Simulation summary

As measured, In2 O5 Ti1 (Pnma) has a density of 6280 kg/m³.
Task: estimate the DFT-r2SCAN result for In2 O5 Ti1 (Cmcm).
Answer: energy above hull 66 meV/atom, cohesive energy 5.30 eV/atom and density 5.56 g/cm³

Task: estimate the r2SCAN+U result for Ga1 Mo1 O6 Sn1 (P4₂nm).
Answer: energy above hull 14 meV/atom, density 6.35 g/cm³ and formation energy with spin-orbit coupling -2.009 eV/atom

In experiments on Sb2Se3 (Pnma), the cohesive energy is 2.82 eV per atom (heats of formation). In experiments on Sb2Se3 (orthorhombic, Pnma), the density is 5.84 g/cm³ and the formation enthalpy is -0.2645 eV/atom (298 K).
Task: estimate the r2SCAN+rVV10 result for rhombohedral Sb2Se3 (R-3m).
Answer: energy above hull 17 meV/atom, cohesive energy 3.01 eV/atom, density 5.87 g/cm³ and formation energy with spin-orbit coupling -0.263 eV/atom

Q: What does r2SCAN+U give for K2Co3V2O8(OH)2 (C2/m)?
A: The energy above hull is 0.0 meV/atom and the density is 3.76 g/cm³.

Task: estimate the r2SCAN+U result for Mg2 Ni1 O3 (P-3m1).
Answer: energy above hull 12 meV/atom and density 4.65 g/cm³

Task: estimate the DFT-r2SCAN result for AgCuF6 (P312).
Answer: energy above hull 12 meV/atom, cohesive energy 2.91 eV/atom and density 5.00 g/cm³

Task: estimate the DFT-r2SCAN result for Sr3P3N7 (P2/c).
Answer: energy above hull 0.0 meV/atom, cohesive energy 4.95 eV/atom and density 4.29 g/cm³

When NaYGeO4 (γ-Ca2SiO4 type, Pna21) is measured, the density is 4.15 g/cm³ (single crystal, X-ray density, X-ray diffraction).
Task: estimate the DFT-r2SCAN result for olivine NaYGeO₄.
Answer: energy above hull 0.0 meV/atom, cohesive energy 5.61 eV/atom and density 4.27 g/cm³

Measurements on Hf1 Se2 (P-3m1) find a density of 7.46 g/cm³.
Task: estimate the r2SCAN+rVV10 result for Hf1 Se2 (R-3m).
Answer: energy above hull 9 meV/atom, cohesive energy 5.57 eV/atom, density 7.20 g/cm³ and formation energy with spin-orbit coupling -1.535 eV/atom

When Li2CO3 (C2/c) is measured, the density is 2.11 g/cm³ (monoclinic).
Task: estimate the DFT-r2SCAN result for zabuyelite (Li₂CO₃) (C2/c).
Answer: energy above hull 0.0 meV/atom, cohesive energy 5.24 eV/atom and density 2.12 g/cm³

Task: estimate the DFT-r2SCAN result for 2H-AgGaO₂.
Answer: energy above hull 0.0 meV/atom, cohesive energy 4.27 eV/atom and density 7.27 g/cm³

Task: estimate the r2SCAN+U result for Cr1 O4 Sn1 (C2/m).
Answer: energy above hull 80 meV/atom, density 5.99 g/cm³ and formation energy with spin-orbit coupling -1.938 eV/atom

Task: estimate the DFT-r2SCAN result for Na6 O9 S2 (Fm-3m).
Answer: energy above hull 0.0 meV/atom, cohesive energy 4.11 eV/atom and density 2.58 g/cm³

Task: estimate the r2SCAN+U+rVV10 result for Br3 Fe1 H4 N1 (P1).
Answer: energy above hull 5 meV/atom and density 3.52 g/cm³

Q: What does r2SCAN+U give for Cr2 O5 Ti1 (Cmcm)?
A: The energy above hull is 43 meV/atom and the density is 4.35 g/cm³.

Measurements on CaCuSi4O10 (P4/ncc) find a density of 2.95 g/cm³ (tetragonal).
Q: What does DFT-r2SCAN give for CaCuSi4O10 (P4/ncc)?
A: The energy above hull is 12 meV/atom, the cohesive energy is 6.12 eV/atom and the density is 3.09 g/cm³.